When LaCuGaAl2 [Imm2] is calculated with r2SCAN, the colour CIELAB (L*) is 81, the colour CIELAB (a*) is 0.00, the colour CIELAB (b*) is 3 and the colour CIELAB (C*) is 3.